crystal  symmetry  functional  computed onset above band gap [eV]  onset of direct absorption at 10 per μm [eV]  direct absorption at 589 nm [per μm]  efficiency of an ideal solar cell 0.5 μm thick by direct absorption [%]
K2NaEuCl6  R-3m  r²SCAN+rVV10 shifted to the HSE06 gap  0.13  7.76  0.00  8.4